Simulation summary

crystal, case, functional, remark, thermochemical threshold energy at 0 K [eV]
the gas-phase dissociative electron attachment e⁻ + nBuSH → nPr + CH2SH⁻, parent molecule: 1-butanethiol, B2GP-PLYP-D3(BJ)//ωB97X-D3(BJ), not checked against measurements, 2.94
Mn(allyl)(g) + e⁻ → Mn(g) + allyl⁻(g), -, r2SCAN-D4//ωB97X-D3(BJ), not checked against measurements, 1.20